First-principles data

- fluorite-type barium dichloride, [001] axis strained by +1.5%, remaining dimensions unchanged: GW (G0W0@PBE) calculated smallest direct gap 7.901 eV